At the r2SCAN+rVV10 level, Na₂CuSbTe₄ in I4̄2m, #121 shows a density of 4.45 g/cm³, an energy above competing phases of 179 meV/atom, a cohesive energy of 2.73 eV/atom and a states at Fermi level of 0.10 per eV per atom.
At the r2SCAN level, Tc3N in P-3m1 shows an energy of formation of -0.18 eV per atom.
At the r2SCAN level, YMnCo₄ in F4̄3m, #216 shows a net moment of 1.68 μB per atom.
According to Boltzmann equation in r2SCAN+rVV10, with Be's mass set to 3, Be₂SeS in P4̄m2, #115 (temperature: 300, mass of: Be, mass: 3.0) has a share of the lattice thermal conductivity that is tunnelling between modes at 300 K by the Boltzmann equation in r2SCAN, with one element's mass changed of 0.06 %, a share of the heat-carrying phonons' scattering that is by four-phonon collisions at 300 K by the Boltzmann equation in r2SCAN, with one element's mass changed of 2.8 %, a free path beyond which half of the heat is carried at 300 K by the Boltzmann equation in r2SCAN, with one element's mass changed of 454.8 nm, a lattice thermal conductivity along a at 300 K by the Boltzmann equation in r2SCAN, with one element's mass changed of 129.83 W/(m K), a lattice thermal conductivity along b at 300 K by the Boltzmann equation in r2SCAN, with one element's mass changed of 129.83 W/(m K) and a lattice thermal conductivity along c at 300 K by the Boltzmann equation in r2SCAN, with one element's mass changed of 90.29 W/(m K).
At the r2SCAN+rVV10 level, the (310) surface of La4GeSe3 in Pm-3m shows a surface energy of 0.99 J/m².
According to r2SCAN, the (0001) surface plane of Mg₂ZnN₂ in P3m1, #156 (remark: may be polar) has a surface energy of 1.01 J/m².
At the r2SCAN level, TiNb₂B₄ in Immm, #71 shows a phonon-limited resistivity at 300 K along the best direction in r2SCAN of 8.23 μΩ cm, a ratio of the highest to the lowest resistivity by direction in r2SCAN of 1.28, a phonon-limited resistivity at 77 K by Ziman's formula in r2SCAN of 0.48 μΩ cm, a rise of the phonon-limited resistivity with temperature at 300 K in r2SCAN of 0.489 % per K, a Drude lifetime of the electrons at 300 K in r2SCAN of 28.1 fs and a plasma energy in r2SCAN of 4.26 eV.
At the r2SCAN level, PON in Cc shows a volume of 12.6 Å³ per atom.
At the HSE06 level, LaMgMnH₆ in F4̄3m, #216 shows a calculated least direct gap of 3.51 eV, a calculated band gap with spin-orbit coupling of 3.31 eV, a density of 4.47 g/cm³ and an energy above competing phases of 43 meV/atom.
According to strained cells' levels (r2SCAN, without spin-orbit coupling), Pt5SeS4 in P42/m (temperature: 600, bands: hse06, carriers: holes, doping: 19) has a holes' deformation potential of 1.9 eV.
At the r2SCAN level, LaAu2Hg3 in P6/mmm shows a density of 13.42 g/cm³, an energy above competing phases of 136 meV/atom, a cohesive energy of 2.35 eV/atom and a states at Fermi level of 0.52 per eV per atom.
At the r2SCAN level, Pd₅Cu₅B₂ in F4̄3m, #216 shows a calculated band gap of 0.00 eV.
According to Boltzmann equation in PET-MAD, on a structure that the potential relaxed and DFT didn't, La₂MgSiO₆ in R3̄, #148 (temperature: 300, grain: 20) has a mean lattice thermal conductivity at 300 K by the Boltzmann equation in a learned potential of 5.75 W/(m K), a lattice thermal conductivity in its best direction at 300 K by the Boltzmann equation in a learned potential of 6.42 W/(m K), a lattice thermal conductivity in its worst direction at 300 K by the Boltzmann equation in a learned potential of 5.41 W/(m K), a ratio of the best direction's lattice thermal conductivity to the worst's at 300 K by the Boltzmann equation in a learned potential of 1.19, a mean lattice thermal conductivity with one isotope of each element at 300 K by the Boltzmann equation in a learned potential of 5.80 W/(m K) and a mean width of the phonons, as a share of their frequency, at 300 K by the Boltzmann equation in a learned potential of 2.20 %.
At the r2SCAN level, NaLi3Ag2Sb2 in P-4m2 shows a volume of 19.1 Å³ per atom.
According to r2SCAN, for the best-conducting or the mean polarisation, Mg3TaN3F in Pm-3m has an energy of the lowest plasmon for the best-conducting or the mean polarisation of 2.22 eV.
According to r2SCAN, NaTl6In7S14 in R-3 has a volume of 23.9 Å³ per atom.